formula & space group & system & theory & result & lab value \\
\hline
Hf2WIrO8 & Cmmm, orthorhombic & neutral V_Hf, 24-atom supercell, referenced to the pure elements & GAM & formation energy 6.55 eV & - \\
Ir5Rh3 & P4/mmm, tetragonal & Ag_Rh (site 2 of 2), x_Ag = 8.33% & DFT (LDA) & density of states within about 0.4 eV of the Fermi level 1.127 states/eV per atom & - \\
MoNbSe4 & Pmma & - & BEEF-vdW & formation energy -0.72 eV per atom & - \\
Y3Pd12Bi & P4/mmm, tetragonal & neutral Y_i, 32 atoms per supercell & DFT-r2SCAN & density of states within about 0.4 eV of the Fermi level 0.281 states/eV per atom & - \\
ScW2Al4 & I4/mmm, tetragonal & Zn_Al, sublattice concentration 1/16 & DFT-r2SCAN & substitution energy 0.44 eV & - \\
HfTi3C2 & P-3m1, trigonal & - & PET-OMat-S (machine-learned potential) & elastic constant C44 14.55 GPa; Poisson's ratio (Hill average) 0.330 & - \\
lutetium fluoride & Pm-3m, cubic & - & DFT-PBEsol & volume 19.4 Å³ per atom & - \\
P2WO8 & C2/m, monoclinic & As_P (site 2 of 2), sublattice concentration 1/8 & HSE03 & calculated widest gap near the Fermi level 3.399 eV; calculated gap between filled and empty levels 3.399 eV & - \\
cadmium diarsenide & P41212, tetragonal & (001) surface, 20.6 Å thick & DFT-HSE06 & calculated band gap 1.65 eV & bulk CdAs2 (I4122): band gap 1.0 eV (298 K) \\
Au5CuSn6 & P-31m, trigonal & (10-10) surface, 19.3 Å thick & DFT (LDA) & surface energy 1.04 J/m² & - \\
Hf2PdGe2 & P4/mbm, tetragonal & - & DFT-PBEsol & density of states within about 0.2 eV of the Fermi level 0.406 states/eV per atom; shear modulus (Hill average) 80.10 GPa; Young's modulus (Hill average) 205.6 GPa; elastic constant C11 241.5 GPa; elastic constant C12 113.6 GPa; elastic constant C13 121.4 GPa & - \\
Ti5Co4Al & P4/mmm, tetragonal & (101) surface, 11.3 Å thick & DFT-PBEsol & surface energy 2.47 J/m² & - \\